Computed values

Within r2SCAN+rVV10, the etch step (*Ge)2(*SiH)SiH + H(g) → (*Ge)(*SiH)SiH2 + *Ge• (H• breaking the Si-Ge back bond, from the Si side; Ge in place of two of the site's Si neighbours) on Si(100)-(2×1), with one H on each dimer atom (1.18 nm² cell) is found to have a product-state length of the new Si-H bond of 1.50 Å.